Calculated properties

(100) Cs2TlSb surface in Imm2, No. 44, 9.2 Å thick by GGA-PBEsol → E_surf 0.24 J m-2
(110) V4MnAl surface in P4/mmm, No. 123, 8.4 Å thick by r²SCAN → E_surf 2.48 J m-2
(010) Rb2P2MnS6 surface in P21/c, No. 14, 6.1 Å thick by GGA-PBEsol → E_surf 0.13 J m-2
(11-20) Li2YO6I surface in R-3, No. 148, 7.7 Å thick by GGA-PBEsol → E_surf 1.48 J m-2
Zr2Co2Sn in Cmmm, (110) surface, 7.4 Å film by DFT-LDA → E_surf 2.03 J m-2
(100) Pd5Se surface in C2/m, No. 12, 3.8 Å thick by r²SCAN+SOC → E_surf 1.53 J m-2
(001) Sc3Se2S2 surface in C2/m, No. 12, 19.1 Å thick by GGA-PBEsol → E_surf 0.48 J m-2
(110) FeCoGaSi surface in F-43m, No. 216, 5.9 Å thick by HSE (remark: doubtful: it includes the strain energy of another functional's geometry) → E_surf 1.88 J m-2
LaRhSn in P-62m, (10-10) surface, 12.8 Å film by HSE (remark: doubtful: it includes the strain energy of another functional's geometry) → E_surf 1.09 J m-2
(100) CuIn2AsS2 surface in I-4m2, No. 119, 4.1 Å thick by rev-vdW-DF2 (remark: doubtful: it includes the strain energy of another functional's geometry) → E_surf 0.47 J m-2
(0001) TaPd3 surface in P63/mmc, No. 194, 11.5 Å thick by SevenNet-l3i5 (machine-learned potential) → E_surf 1.13 J m-2
NaBGeO4 in I-4, (100) surface, 4.8 Å film by vdW-DF-cx (remark: doubtful: it includes the strain energy of another functional's geometry) → E_surf 0.59 J m-2
(100) LaPtAuSi2 surface in P4/nmm, No. 129, 8.6 Å thick by SCAN+rVV10 (remark: doubtful: it includes the strain energy of another functional's geometry) → E_surf 1.61 J m-2
(100) Zn2Cr3O8 surface in C2/m, No. 12, 14.2 Å thick by GGA-PBEsol → E_surf 0.51 J m-2
(001) Y3Fe4Ga4 surface in I-43m, No. 217, 3.6 Å thick by r²SCAN (remark: doubtful: it includes the strain energy of another functional's geometry) → E_surf 1.38 J m-2
(10-10) La6RhSn2 surface in P-62m, No. 189, 7.3 Å thick by GGA-PBEsol → E_surf 1.00 J m-2
(11-20) Mg2Ag3In surface in P-3m1, No. 164, 7.0 Å thick by r²SCAN → E_surf 0.83 J m-2
SrMnF6 in R-3m, (11-20) surface, 10.7 Å film by r²SCAN+rVV10 → E_surf 0.40 J m-2
(100) Ca2Ir2In surface in P4/mbm, No. 127, 10.3 Å thick by r²SCAN → E_surf 1.13 J m-2
(110) HfCu2 surface in I4/mmm, No. 139, 4.6 Å thick by PET-OMat-S (machine-learned potential) → E_surf 1.42 J m-2
(11-20) In5N2PAs2 surface in R3m, No. 160, 3.9 Å thick by HSE (remark: doubtful: it includes the strain energy of another functional's geometry) → E_surf 0.29 J m-2
(11-20) Na4CdAs2 surface in R-3m, No. 166, 12.8 Å thick by r²SCAN+D3(BJ) (remark: doubtful: it includes the strain energy of another functional's geometry) → E_surf 0.49 J m-2
(101) Ru2Al3 surface in I4/mmm, No. 139, 9.0 Å thick by r²SCAN → E_surf 2.72 J m-2
(010) MnRh6Al5 surface in Cmmm, No. 65, 6.3 Å thick by GGA-PBEsol → E_surf 2.22 J m-2
(110) Y2AuP2O surface in C2/m, No. 12, 11.5 Å thick by SG4 (remark: doubtful: it includes the strain energy of another functional's geometry) → E_surf 1.22 J m-2
CuTa2O6 in P-1, (100) surface, 3.6 Å film by GGA-PBEsol (remark: not the ground state) → E_surf 0.69 J m-2
(11-20) NaLiCuF6 surface in P312, No. 149, 5.0 Å thick by HSE (remark: doubtful: it includes the strain energy of another functional's geometry) → E_surf -0.02 J m-2
(11-20) V2Ru3Ge2 surface in R3m, No. 160, 8.3 Å thick by r²SCAN → E_surf 2.25 J m-2
PtNi2Cu3 in R-3m, (0001) surface, 18.8 Å film by MACE-MPA-0 (machine-learned potential) → E_surf 1.19 J m-2
(311) γ′-trinickel aluminide surface in Pm-3m, No. 221, 5.3 Å thick by vdW-DF2 (remark: doubtful: it includes the strain energy of another functional's geometry) → E_surf 1.69 J m-2
Pt8PdAl2 in C2/m, (001) surface, 11.9 Å film by r²SCAN → E_surf 1.94 J m-2
CaSn2S3 in I4/mmm, (110) surface, 5.7 Å film by r²SCAN (remark: doubtful: the reference from which the result counts may be unsound) → E_surf 0.14 J m-2